First-principles data

According to r²SCAN, PbCdSn2Se4 (space group P2/m) (+1.5% uniaxial strain along [100], other dimensions held) has a mean NN distance of 2.974 angstrom, a smallest first-neighbour distance of tin of 2.967 angstrom and a maximum first-shell Sn–neighbour separation r_max of 3.075 angstrom.
At the r²SCAN level, tetragonal InGa5As6 (space group P-4m2) shows a volume per atom of 23.7 A^3/atom.
At the HSE06 level, orthorhombic Al2B3N5 (space group Imm2) (+2% biaxial strain in the (001) plane, other dimensions held) shows a calculated band gap Eg of 4.50 eV.
At the DD-r2SCANH level, tetragonal Ga2AlBN4 (space group P-42m) (+1.5% biaxial strain in the (001) plane) shows a calculated band gap Eg of 4.66 eV.